Simulation summary

V4CrPt5 (P4/mmm) / r2SCAN meta-GGA / average V Bader charge 1.13 e / average Cr Bader charge 0.89 e / average Pt Bader charge -1.08 e